DFT results

YNiB2 (Amm2), ε_[100] = +2.25%, uniaxial by DFT (r2SCAN) => volume 13.8 Å³/atom
GaRh3 (I4/mmm) by DFT (r2SCAN) => volume 13.7 Å³/atom